DFT results

Calculations on the nitrogen vacancy with an added fluorine atom near the interface of Si3N4 deposited on the polar faces of GaN (3.9 Å into the GaN from interface 1, the Ga face, (0001), of GaN against Si3N4) with DFT (r2SCAN) (remark: one site in one model; the same calculation in HSE06 missed its lab check) yield an E(+2/0) − E_V, with E_V of GaN of 1.95 eV.
With hybrid DFT (HSE06), we obtain for C at the Ga site near the GaN(0001) interface with Al2O3 on top (5.9 Å into the GaN from interface 1, the Ga face, (0001), of GaN against Al2O3) (remark: one site in one model; one charge is only metastable; this method missed its lab check) an E(+1/0) − E_V, with E_V of GaN of 3.26 eV and an E(0/-1) − E_V, with E_V of GaN of 3.53 eV.
With hybrid DFT (HSE06), we obtain for a Ga vacancy with added 2 H near the interface of pseudomorphic Al0.25Ga0.75N on GaN(0001) (4.2 Å into the Al0.25Ga0.75N from interface 1, the Ga face, (0001), of GaN against Al0.25Ga0.75N) (remark: one site in one model; this method missed its lab check) an E(0/-1) − E_V, with E_V of GaN of 1.18 eV.
With HISS, we obtain for a near-interface V_O–H defect in the Al2SiO5/GaN(0001) stack (0.8 Å into the amorphous Al2SiO5 from interface 1, the Ga face, (0001), of GaN against Al2SiO5) (remark: one site in one model; the passivant doesn't stay bonded at the defect; the same calculation in HSE06 missed its lab check) an E(+3/+1) − E_V, with E_V of GaN of 2.28 eV.
With hybrid DFT (HSE06), we obtain for a Ga vacancy near the interface of a HfO2 layer on a GaN(0001) substrate (4.2 Å into the GaN from interface 2, the N face, (000-1), of GaN against HfO2, at a site bonded to 4 N) (remark: one site in one model; a metastable level; the defect moves or rebonds away from this site; this method missed its lab check) an E(+2/+1) − E_V, with E_V of GaN of 1.48 eV, a thermodynamic transition level (+2/+1), energy below the conduction band edge of GaN of 1.73 eV, a thermodynamic charge-state transition energy (+2/+1) measured from the valence band top of amorphous HfO2 of 2.12 eV, an E_C − E_t (+2/+1, a-HfO2) of 3.43 eV, an E(+1/0) − E_V, with E_V of GaN of 1.00 eV and a thermodynamic transition level (+1/0), energy below the conduction band edge of GaN of 2.21 eV.
With DFT (r2SCAN), we obtain for an N vacancy near the interface of SiO2 on GaN(1-100) (1.7 Å into the GaN from interface 1, at a site bonded to 4 Ga) (remark: one site in one model; one charge is only metastable; the defect moves or rebonds away from this site; includes a wider rearrangement of the stack; the same calculation in HSE06 missed its lab check) an E(+1/-1) − E_V, with E_V of GaN of 2.86 eV.
Calculations on gallium vacancy in the vicinity of the interface between a pseudomorphic Al0.5Ga0.5N layer and GaN(0001) (6.2 Å into the GaN from interface 1, the Ga face, (0001), of GaN against Al0.5Ga0.5N, at a site bonded to 4 N) with hybrid DFT (HSE06) (remark: one site in one model; this method missed its lab check) yield an E(0/-1) − E_V, with E_V of GaN of 1.39 eV, a thermodynamic transition level (0/-1), energy below the conduction band edge of GaN of 1.82 eV, an E(0/-1) − E_V, with E_V of Al0.5Ga0.5N of 1.87 eV, a thermodynamic transition level (0/-1), energy below the conduction band edge of Al0.5Ga0.5N of 2.28 eV, an E(-1/-2) − E_V, with E_V of GaN of 1.82 eV and a thermodynamic transition level (-1/-2), energy below the conduction band edge of GaN of 1.39 eV.